First-principles data

crystal & symmetry & functional & volume [Å³/atom] \\
\hline
GaAlPAs & Cm & GGA-PBEsol & 21.5 \\